Task: estimate the r²SCAN+rVV10 result for a surface Mo atom (bonded to 10 Mo, and to C and Ru of the adsorbate; 0.1 Å above the adsorbate-free surface's top heavy atom; one of 2 alike) beside the adsorbed product of the step Ru(dmbd)(CO)3 → Ru(dmbd)(CO)2* + CO* (dmbd = 2,3-dimethylbutadiene) on Mo(110) (clean surface) (coverage 0.89 per nm²) (remark: the product may have lower forms).
Answer: shortest bond length Mo-Mo 2.67 Å, longest bond length Mo-Mo 3.29 Å, bond length Mo-C (to the adsorbate) 2.29 Å and bond length Mo-Ru (to the adsorbate) 2.67 Å